We ran vdW-DF-cx on LaYCl6 (P-6) and found that its E_form is -2.6 eV/atom. Measurements on HfSi (Pnma) find a formation enthalpy of -142 kJ/mol (298 K). We ran MACE-MPA-0 (machine-learned potential) on FeB-type hafnium monosilicide and found that its E_form is -0.8 eV/atom. When Ti2GeO6 (C2) is calculated with DFT (PBEsol), the E_form is -2.5 eV/atom. We ran DFT (PBEsol) on NiW (P4/mmm) and found that its E_form is 0.1 eV/atom. When Ta3MoO6 (R3) is calculated with vdW-DF (remark: doubtful: it includes the strain energy of another functional's geometry), the E_form is -2.2 eV/atom. We ran SevenNet-l3i5 (machine-learned potential) on FeAgAs (P4/nmm) (remark: doubtful: it relaxed to a cell whose proportions differ from the given one's by over 8%) and found that its E_form is 0.0 eV/atom. When NiPdGeSi (Pmm2) is calculated with SevenNet-0 (machine-learned potential), the E_form is -0.3 eV/atom. We ran DFT (PBEsol) on WMo2ReS8 (Pm) (remark: doubtful: it includes the strain energy of another functional's geometry) and found that its E_form is -0.8 eV/atom. When ordered In₀.₅Ga₀.₅As₀.₇₅Sb₀.₂₅ (Pm) is calculated with r2SCAN meta-GGA (remark: doubtful: it includes the strain energy of another functional's geometry), the E_form is -0.3 eV/atom. When Co₉WNb₂ (R3m) is calculated with DFT (PBEsol), the E_form is -0.2 eV/atom. We ran PBE+D3 on ordered Cd₀.₅Zn₀.₅Se₀.₇₅Te₀.₂₅ (Cm) (remark: doubtful: it includes the strain energy of another functional's geometry) and found that its E_form is -0.6 eV/atom. When NaBaPbReO6 (F-43m) is calculated with LAK, the E_form is -2.1 eV/atom. When In₃AgNi (P3m1) is calculated with PET-OMat-S (machine-learned potential), the E_form is -0.1 eV/atom. Experiment gives Y2O3 (Ia-3) a formation enthalpy of -1908.5 kJ/mol, or -3.9561 eV/atom. When Y₂O₃ (yttria) (R3̄c) is calculated with PW91 (remark: doubtful: it includes the strain energy of another functional's geometry), the E_form is -3.6 eV/atom. When CuW (P4/mmm) is calculated with DFT (PBE), the E_form is 0.4 eV/atom. When ScZrBC₂ (Cmcm) is calculated with LAK (remark: doubtful: it includes the strain energy of another functional's geometry), the E_form is -0.7 eV/atom. We ran PET-MAD-S 1.6 (machine-learned potential) on CuCaP (P6₃/mmc) and found that its E_form is -1.0 eV/atom. We ran DFT-LDA on ordered Na₀.₅Li₀.₅Ta₀.₅Nb₀.₅O₃ (R3) (remark: doubtful: it includes the strain energy of another functional's geometry) and found that its E_form is -2.9 eV/atom. We ran PET-MAD-S 1.6 (machine-learned potential) on W2Si3Ge (Amm2) and found that its E_form is -0.2 eV/atom. Experimentally, Ge3N4 (phase not stated) has a formation enthalpy of -15.1 kcal/mol (298 K). When Ge₃N₄ (germanium(IV) nitride) (I4̄3d) is calculated with PET-OMat-S+D3(BJ) (machine-learned potential), the E_form is -0.2 eV/atom. We ran rev-vdW-DF2 on a sheet of CoNiI4 (C2/m) (1 layer) and found that its E_form is -0.3 eV/atom. When Mg₃Se₂S (Cmc2₁) is calculated with WC (remark: doubtful: it includes the strain energy of another functional's geometry), the E_form is -1.3 eV/atom. When WNb₂HfO₈ (Pmmm) is calculated with DFT (PBE) (remark: doubtful: it includes the strain energy of another functional's geometry), the E_form is -2.5 eV/atom. In the lab, InTe (I4/mcm) shows a formation enthalpy of -17.2 kcal/mol, or -0.373 eV/atom (298 K). When InTe (indium monotelluride) (I4/mcm) is calculated with DFT (PBE) (remark: doubtful: it includes the strain energy of another functional's geometry), the E_form is -0.3 eV/atom. When SnHfGe₄Si₂O₁₆ (Cm) is calculated with DFT (PBEsol), the E_form is -2.2 eV/atom. When ordered RuP₀.₅As₀.₅ (Pmc2₁) is calculated with DFT (PBE), the E_form is -0.4 eV/atom. We ran DFT (PBE) on MoCr₃ (Fm3̄m) and found that its E_form is 0.1 eV/atom. We ran DFT (PBE) on MoTi₃N₂ (Imm2) and found that its E_form is -1.1 eV/atom. We ran MACE-MPA-0 (machine-learned potential) on AlGa₂ScO₆ (R3) and found that its E_form is -2.7 eV/atom. When ordered Al₀.₅Ga₀.₅H₃ (Imma) is calculated with DFT (PBEsol), the E_form is 0.1 eV/atom. We ran PET-OMAD-S (machine-learned potential) on V₂NbSi₆ (C222) and found that its E_form is -0.6 eV/atom. We ran DFT-LDA on Pb₂CGe (R3m) (remark: doubtful: it includes the strain energy of another functional's geometry) and found that its E_form is 0.5 eV/atom.